DFT results

When substitutional Sn on the Si site (site 2 of 3) in tetragonal ordered Ge0.4Si0.6 (space group I-4m2) (1/18 substitution) is calculated with SCAN+rVV10 (remark: doubtful: it includes the strain energy of another functional's geometry), the energy of substitution is 0.57 eV.
We ran AM05 on trigonal BaCoLa2 (space group P-3m1) and found that its computed electronic band gap is 0.00 eV.
We ran r2SCAN on the (11-20) surface plane of trigonal AsAuHLa (space group P3m1) (film 6.5 angstroms in thickness) and found that its electron affinity is 3.77 eV.
We ran PET-OMAD-S (machine-learned potential) on the (110) surface plane of cubic ordered Ta0.5Nb0.5W (space group Fm-3m) (film 9.1 angstroms in thickness) and found that its E_surf is 2.97 J m⁻².
We ran r2SCAN on substitutional Al on the Sn site (5-fold site) in orthorhombic Rh4SbSn3Sr2 (space group C222) (1/9 substitution) and found that its energy of substitution is -0.15 eV.
We ran r2SCAN+D3(BJ) on the (110) surface plane of orthorhombic CaPPt (space group Pmc2_1) (film 11.5 angstroms in thickness) (remark: doubtful: the gap is so narrow that the bands may be crossed or inverted) and found that its computed direct band gap is 0.085 eV.
We ran r2SCAN on a neutral S-site vacancy (site 5 of 5) in trigonal ordered ZnS0.625Se0.125Te0.25 (space group P3m1) (64-atom supercell, referenced to the pure elements) and found that its ΔEf is 4.06 eV.
We ran vdW-DF2 on W2Mo3S5Se5 (space group Cm) (remark: doubtful) and found that its me* is 0.68 mₑ.